Calculated properties

Calculations on the (010) surface of CuAlSeTe in Cc (16.3 Å film) with r2SCAN+rVV10 yield a computed bandgap of 1.51 eV.